Relaxed structures from a DFT study of these cases:
- an O vacancy with added 2 H near the interface of monoclinic HfO2(001) on amorphous SiO2
- an O vacancy near the interface of monoclinic HfO2(001) on amorphous SiO2

They can include metastable forms and reference structures, such as a clean host or a free molecule. Learned potentials proposed many of the starting structures, and made any amorphous part.

A periodic cell (H2Hf50O177Si39, charge -1, net moment 1 μB), relaxed in HSE06:
268
Lattice="11.4649 0 0 0.1224 11.5557 0 0 0 26.6217" pbc="T T T"
O 10.508 1.829 0.103
O 0.534 4.082 0.053
O 2.883 8.65 0.094
O 7.948 8.833 0.099
O 3.467 11.33 0.089
O 1.19 6.735 0.22
O 6.177 4.16 0.308
O 2.793 2.304 0.514
O 9.638 5.298 0.513
O 0.594 9.31 0.521
O 7.464 0.255 0.626
Hf 5.695 11.408 0.69
O 5.458 7.023 0.76
Hf 3.55 6.788 0.962
Hf 10.004 9.016 0.98
Hf 0.794 2.235 1.223
Hf 7.773 4.488 1.257
Hf 9.134 0.789 1.413
Hf 4.746 3.2 1.395
Hf 0.139 5.588 1.591
Hf 2.419 10.106 1.558
Hf 6.83 7.991 1.678
O 1.207 0.319 1.773
O 8.324 2.684 1.808
O 3.631 4.905 1.753
O 5.868 9.732 1.883
O 10.637 7.354 2.001
O 5.485 1.45 2.356
O 10.141 10.691 2.399
O 0.922 3.779 2.539
O 7.756 6.17 2.462
O 3.299 8.362 2.566
O 10.834 1.749 2.731
O 8.627 8.671 2.715
O 6.317 4.018 2.825
O 1.694 6.275 2.814
O 3.877 10.969 2.772
O 3.567 2.862 3.224
O 10.342 5.123 3.225
O 8.166 0.564 3.29
O 1.269 9.748 3.273
O 5.904 7.588 3.489
Hf 0.229 0.009 3.657
Hf 7.167 2.298 3.696
Hf 2.638 4.625 3.697
Hf 9.509 6.976 3.717
Hf 4.853 9.356 3.749
Hf 3.99 1.059 4.031
Hf 1.786 7.937 4.138
Hf 8.681 10.3 4.107
Hf 10.876 3.358 4.159
Hf 6.334 5.693 4.182
O 1.955 0.802 4.395
O 6.668 10.042 4.447
O 8.873 3.06 4.489
O 4.339 5.398 4.469
O 11.243 7.57 4.557
O 5.883 1.324 5.028
O 10.565 10.563 5.043
O 1.328 3.648 5.09
O 8.237 5.94 5.112
O 3.663 8.263 5.154
O 11.172 1.476 5.322
O 4.394 10.733 5.339
O 6.628 3.788 5.384
O 2.09 6.089 5.403
O 8.973 8.392 5.364
O 3.618 2.05 5.893
O 1.384 8.972 5.921
O 8.3 11.278 5.932
O 10.52 4.384 5.951
O 5.975 6.595 6.042
Hf 1.614 1.748 6.278
Hf 10.87 8.635 6.346
Hf 6.297 10.962 6.299
Hf 8.503 4.059 6.354
Hf 3.947 6.368 6.377
Hf 9.921 0.426 6.718
Hf 5.34 2.758 6.719
Hf 0.795 5.08 6.789
Hf 7.717 7.349 6.799
Hf 3.127 9.667 6.751
O 2.148 11.45 7.018
O 8.954 2.221 7.082
O 4.391 4.542 7.124
O 6.72 9.117 7.077
O 11.341 6.874 7.222
O 6.231 1.052 7.645
O 10.906 10.283 7.644
O 1.676 3.361 7.691
O 8.597 5.657 7.759
O 4.018 7.966 7.753
O 0.128 1.3 7.921
O 4.811 10.528 7.921
O 7.043 3.628 8.003
O 2.477 5.923 8.032
O 9.373 8.206 8.025
O 8.867 0.099 8.528
O 4.314 2.448 8.524
O 2.044 9.323 8.521
O 11.197 4.732 8.592
O 6.685 7.033 8.668
Hf 7.928 1.888 8.912
Hf 5.673 8.805 8.931
Hf 1.118 11.139 8.871
Hf 3.365 4.223 8.972
Hf 10.256 6.526 9.069
Hf 4.76 0.621 9.294
Hf 0.204 2.913 9.347
Hf 9.386 9.838 9.374
Hf 7.134 5.207 9.46
Hf 2.509 7.564 9.475
O 2.747 0.306 9.615
O 9.667 2.528 9.741
O 7.403 9.537 9.689
O 5.12 4.894 9.857
O 0.552 7.09 9.93
O 6.642 0.877 10.239
O 11.272 10.17 10.2
O 2.067 3.198 10.276
O 8.998 5.433 10.384
O 4.451 7.756 10.375
O 0.504 1.009 10.522
O 5.144 10.242 10.503
O 7.388 3.317 10.588
O 2.868 5.616 10.64
O 9.735 7.942 10.714
O 4.38 1.633 11.062
O 2.109 8.789 11.13
O 11.301 3.909 11.196
O 8.954 10.963 11.17
Hf 2.382 1.234 11.484
O 6.738 6.11 11.493
Hf 9.276 3.571 11.554
Hf 4.741 5.901 11.642
Hf 7.029 10.394 11.602
Hf 0.143 8.227 11.738
Hf 10.777 11.505 11.798
Hf 6.209 2.144 11.901
Hf 3.887 9.46 11.925
Hf 1.575 4.589 12.021
O 2.99 11.135 12.28
Hf 8.445 6.991 12.358
O 7.573 8.71 12.352
O 5.117 3.892 12.558
O 1.475 6.828 12.614
O 11.027 9.812 12.72
O 2.595 2.902 12.793
O 6.683 0.449 12.87
O 4.035 7.623 12.942
O 8.005 2.661 13.011
O 9.316 4.92 13.059
O 0.601 0.659 13.169
O 10.498 7.022 13.166
O 5.389 10.207 13.151
O 3.302 5.336 13.283
O 4.844 1.689 13.606
Si 4.027 3.137 13.555
O 0.451 4.712 13.627
Si 2.757 6.838 13.591
H 9.073 0.531 13.868
Si 10.573 5.524 13.909
Si 5.384 0.073 14.061
Si 8.873 1.954 14.237
O 1.67 9.799 14.224
O 8.067 6.889 14.347
H 10.173 2.632 14.364
Si 0.89 11.26 14.457
O 4.183 11.254 14.984
O 3.762 3.494 15.072
O 2.415 7.405 15.066
O 10.925 10.958 15.19
O 6.38 0.29 15.357
O 10.4 5.328 15.513
Si 1.8 8.835 15.535
O 1.674 0.419 15.607
O 9.185 8.937 15.562
O 8.143 2.111 15.696
Si 8.263 7.603 15.757
O 0.31 8.679 16.127
Si 10.496 9.688 16.098
Si 3.131 11.214 16.152
Si 6.815 1.456 16.364
O 6.828 7.96 16.39
Si 4.413 3.568 16.529
O 2.749 9.666 16.548
O 5.747 2.668 16.578
O 4.662 5.143 16.775
O 8.934 6.731 16.981
Si 10.203 5.745 17.056
O 3.501 0.407 17.493
O 3.298 3.047 17.573
O 11.527 6.513 17.575
O 4.587 7.695 17.593
O 10.198 10.216 17.581
Si 6.078 8.329 17.749
O 7.072 0.812 17.833
Si 4.15 6.168 17.912
O 6.23 9.916 17.905
O 2.568 6.074 18.12
O 10.006 4.567 18.191
Si 3.012 1.674 18.361
O 1.445 1.532 18.706
Si 1.13 6.363 18.762
Si 6.94 11.074 18.775
O 6.641 7.683 19.145
Si 9.979 10.543 19.128
O 4.919 5.688 19.25
O 8.383 10.65 19.404
O 10.634 0.349 19.491
O 1.216 7.71 19.63
O 3.914 1.715 19.689
Si 10.696 4.329 19.665
O 0.628 5.15 19.705
Si 0.327 1.398 19.865
O 11.025 2.798 20.001
Si 6.111 6.44 20.024
O 10.658 9.377 20.032
O 5.873 11.33 19.961
O 7.339 5.444 20.292
Si 0.656 8.896 20.536
O 1.757 10.095 20.485
Si 4.746 0.785 20.702
O 9.759 4.834 20.887
O 1.102 0.96 21.239
O 5.759 1.736 21.514
Si 8.296 5.003 21.513
O 5.455 6.843 21.464
O 3.607 0 21.582
Si 2.138 11.214 21.608
O 5.205 4.222 21.991
O 7.718 3.587 22.113
O 0.531 8.431 22.086
Si 6.215 3.012 22.36
Si 5.027 5.731 22.558
O 8.282 6.186 22.647
O 1.683 10.578 23.048
O 3.54 5.856 23.114
Si 0.725 9.299 23.432
O 6.003 5.871 23.839
O 6.06 2.487 23.894
Si 7.408 6.621 23.959
O 10.753 9.78 23.966
O 7.144 8.185 24.232
O 10.16 0.685 24.33
O 11.247 2.978 24.419
O 1.721 4.668 24.364
O 8.277 10.434 24.504
O 3.539 1.445 24.59
Si 3.225 5.185 24.564
O 1.329 8.386 24.613
O 10.728 5.497 24.755
Si 9.809 10.762 24.809
Si 4.816 2.443 24.902
O 4.155 3.904 24.925
Si 0.343 4.352 25.067
Si 11.11 1.605 25.21
O 8.169 6.034 25.264
Si 7.281 9.418 25.293
O 1.147 1.077 25.675
O 3.448 6.224 25.718
O 5.95 10.196 25.718
Si 9.697 6.212 25.767
Si 2.781 1.102 25.984
O 10.156 7.714 26.012
Si 1.385 8.215 26.21
O 5.222 1.839 26.368
O 9.978 10.76 26.423

A periodic cell (H2Hf50O177Si39, charge -2), relaxed in HSE06:
268
Lattice="11.4649 0 0 0.1224 11.5557 0 0 0 26.6217" pbc="T T T"
O 10.505 1.831 0.098
O 0.53 4.088 0.05
O 2.873 8.658 0.092
O 7.939 8.837 0.095
O 3.463 11.334 0.086
O 1.18 6.742 0.211
O 6.164 4.169 0.299
O 2.78 2.309 0.506
O 9.634 5.303 0.512
O 0.584 9.316 0.519
O 7.461 0.257 0.617
Hf 5.69 11.415 0.689
O 5.442 7.033 0.759
Hf 3.534 6.795 0.965
Hf 9.992 9.025 0.98
Hf 0.785 2.24 1.227
Hf 7.758 4.497 1.252
Hf 9.123 0.8 1.414
Hf 4.735 3.208 1.399
Hf 0.128 5.596 1.593
Hf 2.407 10.112 1.562
O 3.615 4.91 1.744
Hf 6.814 8.001 1.681
O 1.198 0.328 1.77
O 8.312 2.692 1.795
O 5.851 9.743 1.876
O 10.622 7.362 1.992
O 5.471 1.452 2.349
O 10.127 10.698 2.388
O 0.908 3.785 2.537
O 7.74 6.179 2.452
O 3.284 8.367 2.563
O 10.82 1.754 2.728
O 8.613 8.68 2.71
O 6.3 4.024 2.813
O 1.682 6.283 2.808
O 3.859 10.975 2.775
O 3.553 2.87 3.221
O 10.331 5.134 3.22
O 8.153 0.575 3.284
O 1.252 9.757 3.269
O 5.889 7.6 3.486
Hf 0.213 0.018 3.663
Hf 7.148 2.307 3.696
Hf 2.62 4.633 3.704
Hf 9.493 6.987 3.718
Hf 4.834 9.367 3.757
Hf 3.968 1.066 4.04
Hf 1.769 7.946 4.146
Hf 8.66 10.31 4.114
Hf 10.86 3.365 4.164
Hf 6.315 5.702 4.183
O 1.934 0.806 4.397
O 6.647 10.056 4.441
O 8.854 3.074 4.473
O 4.321 5.41 4.458
O 11.225 7.583 4.551
O 5.864 1.337 5.022
O 10.547 10.577 5.04
O 1.312 3.66 5.089
O 8.219 5.954 5.101
O 3.644 8.279 5.152
O 11.155 1.488 5.323
O 4.375 10.748 5.339
O 6.607 3.799 5.367
O 2.074 6.102 5.394
O 8.955 8.406 5.358
O 3.594 2.054 5.891
O 10.497 4.394 5.939
O 1.362 8.983 5.918
O 8.278 11.285 5.928
O 5.955 6.601 6.034
Hf 1.59 1.745 6.298
Hf 8.479 4.07 6.349
Hf 6.272 10.975 6.309
Hf 3.926 6.379 6.382
Hf 10.847 8.645 6.355
Hf 9.897 0.439 6.73
Hf 5.317 2.769 6.723
Hf 0.773 5.086 6.793
Hf 7.698 7.362 6.805
Hf 3.097 9.685 6.769
O 2.119 11.46 7.031
O 8.921 2.23 7.061
O 4.361 4.549 7.112
O 6.696 9.129 7.067
O 11.323 6.883 7.209
O 6.203 1.063 7.64
O 10.88 10.291 7.649
O 1.651 3.361 7.694
O 8.572 5.662 7.746
O 3.992 7.973 7.748
O 0.096 1.302 7.931
O 4.785 10.537 7.922
O 7.01 3.64 7.975
O 2.451 5.925 8.023
O 9.355 8.211 8.021
O 8.845 0.116 8.523
O 4.286 2.458 8.518
O 2.018 9.333 8.524
O 11.169 4.739 8.565
O 6.657 7.045 8.649
Hf 7.894 1.905 8.907
Hf 5.655 8.819 8.933
Hf 1.062 11.14 8.923
Hf 3.332 4.226 8.976
Hf 10.238 6.535 9.074
Hf 4.715 0.637 9.322
Hf 0.173 2.922 9.365
Hf 9.386 9.855 9.395
Hf 7.104 5.216 9.453
Hf 2.481 7.572 9.479
O 2.699 0.312 9.627
O 9.627 2.573 9.705
O 7.388 9.529 9.683
O 5.086 4.912 9.836
O 0.528 7.103 9.918
O 6.619 0.895 10.233
O 11.255 10.13 10.226
O 2.044 3.197 10.285
O 8.958 5.476 10.373
O 4.433 7.766 10.365
O 7.344 3.351 10.547
O 5.135 10.251 10.498
O 0.441 1.009 10.556
O 2.839 5.625 10.632
O 9.71 7.955 10.717
O 4.341 1.633 11.067
O 11.277 4.009 11.141
O 2.096 8.789 11.124
O 8.925 10.975 11.142
Hf 2.325 1.22 11.518
Hf 9.245 3.587 11.544
O 6.706 6.117 11.481
Hf 4.718 5.896 11.639
Hf 7.019 10.387 11.603
Hf 0.115 8.276 11.736
Hf 6.216 2.148 11.911
Hf 3.884 9.445 11.914
Hf 10.541 0.023 11.97
Hf 1.547 4.598 12.016
H 10.168 1.991 12.084
Hf 8.435 6.989 12.341
O 3.007 11.122 12.261
O 7.554 8.705 12.353
O 5.1 3.894 12.54
O 1.45 6.85 12.617
O 2.573 2.907 12.808
O 11.011 9.82 12.77
O 6.632 0.423 12.868
O 8.027 2.559 12.881
O 4.026 7.607 12.931
O 9.254 4.945 13.041
O 0.693 0.652 13.19
O 10.473 7.019 13.151
O 5.365 10.163 13.157
O 3.273 5.334 13.272
Si 4.02 3.13 13.543
O 4.826 1.682 13.604
O 0.413 4.715 13.608
Si 2.739 6.838 13.58
Si 10.528 5.516 13.89
Si 5.345 0.041 14.046
Si 9.062 1.631 13.958
H 10.132 2.654 14.223
O 1.695 9.808 14.245
O 8.065 6.891 14.347
Si 0.921 11.27 14.491
O 4.115 11.249 14.945
O 3.835 3.532 15.063
O 2.428 7.397 15.066
O 10.957 10.963 15.219
O 6.304 0.185 15.366
O 8.276 1.81 15.475
O 10.376 5.32 15.498
Si 1.81 8.824 15.538
O 9.19 8.946 15.541
O 1.669 0.411 15.683
Si 8.282 7.606 15.748
O 0.314 8.652 16.109
Si 10.509 9.677 16.08
Si 6.936 1.374 16.233
Si 3.137 11.19 16.172
O 5.927 2.669 16.441
O 6.849 7.942 16.401
Si 4.574 3.544 16.48
O 2.756 9.639 16.57
O 4.782 5.122 16.79
Si 10.223 5.742 17.039
O 8.979 6.76 16.985
O 3.545 0.357 17.517
O 3.484 3.001 17.543
O 0.118 6.466 17.537
O 4.62 7.67 17.617
O 10.216 10.165 17.579
O 7.148 0.788 17.752
Si 6.111 8.312 17.763
Si 4.204 6.13 17.91
O 6.279 9.895 17.926
O 2.617 6.026 18.112
O 10.015 4.58 18.198
Si 3.098 1.667 18.343
O 1.519 1.605 18.672
Si 1.172 6.337 18.736
Si 7.004 11.089 18.735
Si 10.03 10.546 19.11
O 6.675 7.66 19.158
O 4.944 5.663 19.27
O 10.724 0.344 19.425
O 8.44 10.684 19.404
O 1.241 7.693 19.598
O 3.954 1.712 19.703
Si 10.718 4.324 19.66
O 0.65 5.146 19.701
Si 0.394 1.411 19.817
O 5.944 11.367 19.928
O 11.059 2.791 19.986
Si 6.137 6.422 20.033
O 10.704 9.392 20.037
O 7.364 5.424 20.307
Si 0.7 8.882 20.514
O 1.817 10.067 20.464
Si 4.799 0.776 20.694
O 9.785 4.811 20.899
O 1.169 0.949 21.187
O 5.792 1.721 21.539
Si 8.323 4.991 21.527
O 5.479 6.831 21.472
Si 2.189 11.198 21.577
O 3.786 11.523 21.563
O 5.22 4.209 21.995
O 7.739 3.582 22.139
O 0.573 8.422 22.069
Si 6.234 3.005 22.376
Si 5.039 5.719 22.56
O 8.299 6.18 22.656
O 1.71 10.579 23.018
O 3.55 5.851 23.108
Si 0.744 9.306 23.409
O 6.012 5.858 23.842
O 6.066 2.494 23.912
O 10.768 9.798 23.928
Si 7.412 6.619 23.96
O 7.138 8.182 24.229
O 10.154 0.691 24.322
O 11.249 2.981 24.418
O 1.714 4.682 24.358
O 8.286 10.42 24.486
O 3.537 1.449 24.589
Si 3.22 5.193 24.562
O 1.329 8.402 24.608
O 10.72 5.499 24.753
Si 9.816 10.759 24.791
Si 4.811 2.449 24.907
O 4.145 3.908 24.921
Si 0.34 4.357 25.066
Si 11.108 1.605 25.206
O 8.165 6.037 25.27
Si 7.28 9.421 25.287
O 1.142 1.068 25.66
O 3.443 6.234 25.712
O 5.952 10.207 25.705
Si 9.695 6.219 25.769
Si 2.773 1.104 25.982
O 10.15 7.723 26.001
Si 1.376 8.224 26.206
O 5.213 1.846 26.372
O 9.981 10.755 26.403

A periodic cell (H2Hf50O177Si39, charge +3, net moment 1 μB), relaxed in HSE06:
268
Lattice="11.4649 0 0 0.1224 11.5557 0 0 0 26.6217" pbc="T T T"
O 0.524 4.074 0.008
O 10.463 1.83 0.068
O 2.855 8.639 0.051
O 7.919 8.852 0.093
O 3.423 11.316 0.077
O 1.175 6.722 0.197
O 6.076 4.141 0.285
O 2.749 2.286 0.486
O 9.62 5.26 0.535
O 0.562 9.29 0.477
O 7.423 0.268 0.585
Hf 5.66 11.399 0.6
O 5.448 7.004 0.719
Hf 3.535 6.772 0.855
Hf 9.97 9.008 0.932
Hf 0.749 2.226 1.176
Hf 7.693 4.492 1.195
Hf 4.654 3.179 1.345
Hf 9.089 0.794 1.363
Hf 0.089 5.576 1.538
Hf 2.364 10.089 1.508
Hf 6.785 8.009 1.638
O 3.554 4.908 1.731
O 1.153 0.31 1.769
O 8.256 2.692 1.796
O 5.79 9.737 1.856
O 10.591 7.348 1.992
O 5.415 1.454 2.352
O 7.699 6.166 2.432
O 10.078 10.693 2.383
O 0.849 3.771 2.51
O 3.23 8.348 2.532
O 10.776 1.739 2.72
O 8.571 8.67 2.711
O 6.255 4.025 2.802
O 1.595 6.262 2.82
O 3.781 10.951 2.789
O 3.459 2.835 3.192
O 10.275 5.11 3.217
O 1.181 9.724 3.232
O 8.09 0.553 3.255
O 5.841 7.582 3.463
Hf 7.08 2.278 3.631
Hf 2.557 4.613 3.635
Hf 0.282 11.536 3.61
Hf 9.444 6.956 3.663
Hf 4.777 9.34 3.703
Hf 3.907 1.048 3.989
Hf 10.79 3.346 4.106
Hf 6.263 5.689 4.115
Hf 1.707 7.928 4.069
Hf 8.611 10.305 4.062
O 1.873 0.759 4.425
O 4.262 5.381 4.446
O 6.597 10.045 4.44
O 8.791 3.008 4.51
O 11.161 7.568 4.556
O 5.795 1.307 5.032
O 1.233 3.625 5.081
O 8.147 5.925 5.093
O 3.565 8.244 5.121
O 10.481 10.552 5.053
O 4.314 10.713 5.344
O 11.089 1.471 5.351
O 6.534 3.766 5.378
O 1.991 6.058 5.382
O 8.888 8.381 5.379
O 3.526 2.052 5.874
O 10.42 4.379 5.928
O 1.293 8.994 5.89
O 8.22 11.322 5.919
O 5.889 6.582 6.019
Hf 1.537 1.739 6.245
Hf 8.415 4.052 6.295
Hf 3.865 6.336 6.289
Hf 10.795 8.616 6.295
Hf 6.22 10.973 6.252
Hf 9.836 0.449 6.679
Hf 5.248 2.736 6.675
Hf 0.698 5.039 6.715
Hf 7.619 7.343 6.733
Hf 3.028 9.673 6.684
O 4.28 4.507 7.119
O 6.611 9.11 7.052
O 2.08 11.477 7.102
O 8.932 2.276 7.198
O 11.207 6.814 7.192
O 6.147 1.057 7.69
O 1.55 3.345 7.712
O 8.473 5.654 7.748
O 3.907 7.964 7.697
O 10.803 10.294 7.678
O 4.705 10.535 7.947
O 0.016 1.273 8.011
O 6.919 3.618 8.006
O 2.366 5.897 7.965
O 9.291 8.185 8.067
O 8.742 0.118 8.504
O 4.16 2.391 8.521
O 1.906 9.31 8.462
O 11.04 4.659 8.614
O 6.559 7.027 8.655
Hf 7.809 1.904 8.906
Hf 3.217 4.163 8.904
Hf 5.574 8.793 8.861
Hf 1.035 11.112 8.881
Hf 10.115 6.441 8.973
Hf 9.334 9.9 9.241
Hf 4.643 0.602 9.291
Hf 2.427 7.516 9.268
Hf 0.058 2.856 9.388
Hf 6.929 5.19 9.394
O 7.365 9.504 9.6
O 2.649 0.181 9.768
O 4.924 4.923 9.802
O 0.385 7.178 9.798
O 9.526 2.403 10.035
O 6.542 0.854 10.299
O 1.926 3.115 10.306
O 4.268 7.777 10.287
O 11.174 10.052 10.321
O 8.807 5.363 10.361
O 5.115 10.21 10.533
O 0.354 0.945 10.649
O 7.185 3.329 10.592
O 2.545 5.766 10.554
O 9.605 7.737 10.98
O 1.983 8.865 11.002
O 4.255 1.656 11.099
O 8.916 10.939 11.058
O 11.177 3.896 11.281
Hf 7.034 10.418 11.397
Hf 9.124 3.752 11.532
O 6.56 6.059 11.522
Hf 11.549 8.263 11.472
Hf 2.296 1.123 11.595
Hf 4.471 5.831 11.582
Hf 3.69 9.361 11.744
Hf 6.027 2.171 11.879
Hf 1.597 4.518 11.879
Hf 10.623 11.484 11.955
Hf 8.128 7.037 12.302
O 7.137 8.735 12.333
O 3.23 11.11 12.434
O 5.012 3.932 12.599
O 1.079 7.033 12.77
O 6.147 0.1 12.868
O 2.51 2.854 12.887
O 3.77 7.721 12.929
O 10.699 9.614 12.862
O 7.803 2.631 12.975
O 9.54 5.255 13.027
O 0.713 0.452 13.123
O 3.009 5.436 13.222
O 9.303 0.595 13.416
Si 3.922 3.24 13.617
Si 2.487 6.942 13.596
H 10.207 9.467 13.692
O 4.784 1.828 13.775
O 10.112 2.954 13.813
O 0.568 4.64 13.873
Si 8.834 1.964 14.088
Si 10.403 4.509 14.188
Si 5.389 0.388 14.278
O 8.283 7.109 14.275
O 1.643 9.713 14.292
Si 1.075 11.247 14.526
H 1.126 4.443 14.636
O 4.468 10.928 14.932
O 3.732 3.705 15.113
O 2.328 7.362 15.147
O 2.048 0.448 15.436
O 6.47 0.605 15.411
O 9.466 9.071 15.405
O 11.17 11.075 15.38
O 8.38 2.139 15.632
Si 8.558 7.724 15.728
Si 1.841 8.821 15.662
O 10.293 4.733 15.752
Si 3.38 11.157 16.134
Si 10.637 9.809 16.259
Si 6.994 1.738 16.43
O 5.973 3.004 16.446
O 0.421 8.777 16.41
Si 4.542 3.783 16.521
O 7.182 8.005 16.486
O 2.888 9.671 16.557
O 4.698 5.363 16.721
O 9.4 6.836 16.796
Si 10.392 5.618 17.13
O 3.769 0.497 17.358
O 0.434 6.158 17.357
O 3.547 3.116 17.585
O 4.875 7.866 17.614
O 10.053 10.252 17.654
Si 6.386 8.447 17.818
O 6.583 10.044 17.839
O 7.139 1.06 17.876
Si 4.375 6.359 17.959
Si 3.212 1.717 18.315
O 2.82 6.325 18.334
O 10.047 4.725 18.436
O 1.634 1.562 18.579
Si 1.272 6.408 18.741
Si 7.067 11.258 18.795
O 5.269 5.759 19.151
O 6.889 7.815 19.235
Si 10.038 10.74 19.198
O 10.809 0.506 19.303
O 0.982 7.845 19.386
O 8.481 10.992 19.53
O 4.02 1.715 19.685
Si 0.533 1.474 19.783
Si 10.862 4.423 19.845
O 0.765 5.295 19.792
O 5.895 11.338 19.884
O 11.303 2.897 19.995
Si 6.359 6.519 20.066
O 10.686 9.61 20.137
O 7.593 5.543 20.366
O 1.864 10.061 20.436
Si 0.665 8.959 20.49
Si 4.826 0.778 20.718
O 1.256 0.951 21.14
O 9.941 4.793 21.115
O 5.873 1.703 21.505
O 5.561 6.837 21.451
Si 8.433 4.999 21.638
Si 2.23 11.181 21.57
O 3.822 11.528 21.578
O 5.274 4.204 21.9
O 0.576 8.414 22.014
O 7.781 3.584 22.151
Si 6.271 3.007 22.349
Si 5.067 5.698 22.498
O 8.356 6.148 22.796
O 3.56 5.811 23.011
O 1.705 10.561 22.992
Si 0.737 9.283 23.372
O 5.991 5.798 23.823
O 6.03 2.499 23.879
O 10.77 9.776 23.916
Si 7.374 6.563 24.029
O 10.127 0.673 24.295
O 1.657 4.751 24.292
O 7.102 8.128 24.263
O 11.259 2.958 24.375
Si 3.191 5.182 24.467
O 8.274 10.383 24.457
O 3.499 1.407 24.554
O 1.311 8.358 24.564
O 10.636 5.448 24.747
Si 9.802 10.738 24.757
Si 4.763 2.429 24.853
O 4.063 3.871 24.873
Si 0.313 4.349 25.017
Si 11.077 1.595 25.169
Si 7.266 9.398 25.258
O 8.072 5.988 25.389
O 3.445 6.221 25.627
O 1.102 1.056 25.674
O 5.931 10.184 25.671
Si 9.639 6.167 25.78
Si 2.74 1.082 25.948
O 10.104 7.673 26.009
Si 1.358 8.197 26.158
O 5.161 1.82 26.332
O 9.952 10.746 26.384
